r²SCAN+D4 run on body-centered cubic K finished: density of states within about 0.2 eV of the Fermi energy = 0.703 states/eV per atom, ⟨v_F⟩ = 8.893 10⁵ m/s, G_Hill = 1.30 GPa, Hill-averaged Young's modulus = 3.45 GPa, elastic stiffness coefficient c11 = 3.88 GPa, elastic stiffness coefficient c12 = 3.07 GPa; vs measured: shear modulus = 1.27 GPa (bcc, 90 K), Young's modulus = 3.53 GPa (bcc, 90 K), C11 = 3.715 GPa (single crystal), C12 = 3.15 GPa (bcc, single crystal, 295 K)